Computed values

a-HfO2 (6.7 OH/nm²), tetrakis(dimethylamido)hafnium adsorbed on a full inhibitor layer of benzoic acid (bound by PhCOOH + OH* → C7H5O2* + H2O; 5.0 per nm²), supercell area of 1.19 nm² / optB88-vdW//r2SCAN+rVV10 (remark: not checked against measurements; one patch of a glass that a learned potential made) / molecular ΔE_ads (negative for binding): -1.01 eV